Calculated properties

compound & space group & case & method & remark & isotropic ²⁹Si hyperfine coupling a [MHz] & axial ²⁹Si hyperfine coupling b (A∥ = a + 2b) [MHz] \\
\hline
diamond cubic Si & Fd-3m, no. 227 & vanadium interstitial defect, charge +1, spin 2, about D2d symmetry, nucleus: Si with 4 Si at 2.33 to 2.35 Å, 4.81 Å from the atom with the most spin, mean of 4 alike & DFT-HSE06 & the ground state is unsure; the isotropic part lacks core polarization & -5.13 & -0.26 \\